DFT results

With r2SCAN+U, we obtain for RbNiO2 [I-42d, no. 122] a largest atomic magnetic moment of 1.80 μB, a magnetisation μ0M of 0.00 T and an E(lowest non-FM order) − E(FM) of -217 meV per magnetic atom.
With r²SCAN, we obtain for Mn5Fe2S8 [I4/mmm, no. 139] a volumetric mass density of 4.11 g/cm3, an energy above the lowest-energy combination of other phases of 102 meV/atom, an energy of cohesion of 4.10 eV per atom and a density of states at the Fermi level of 0.24 per eV per atom.
Calculations on a BiTaCl8(100) slab [Pnma, no. 62] with r2SCAN+rVV10 yield a surface formation energy of 0.09 J/m².
With r²SCAN, we obtain for Ba2CaRuSb3 [P3m1, no. 156] a magnetization M of 0.01 μB/atom.
With r²SCAN, we obtain for Fe2SnGe [R-3m] (remark: the magnetic order is undecided) a magnetization M of 0.00 μB/atom.
With r²SCAN, we obtain for Rh2SiB [P-3m1, no. 164] a cell volume per atom of 12.1 Å³/atom.
Calculations on Fe3Al2 [I41/amd, no. 141] with revTPSS yield a volumetric mass density of 6.26 g/cm3 and a density of states at the Fermi level of 0.82 per eV per atom.
With r²SCAN, we obtain for ZnGeC [P21/c] a volumetric mass density of 5.13 g/cm3, an energy above the lowest-energy combination of other phases of 90 meV/atom, an energy of cohesion of 4.23 eV per atom and a density of states at the Fermi level of 0.14 per eV per atom.